Calculated properties

ωB97M-V//ωB97X-D3(BJ) predicts that the gas-phase dissociation GaMe(OMe)2⁻ → Ga(OMe)2 + CH3⁻ (remark: not checked against measurements) has a ΔE$_{diss}$(0 K) of 3.49 eV.
ωB97M-V//ωB97X-D3(BJ) gives OsO$_2$F$_2$⁻(g) → OsOF$_2$⁻(g) + O(g) (remark: not checked against measurements) a ΔE$_{diss}$(0 K) of 5.15 eV.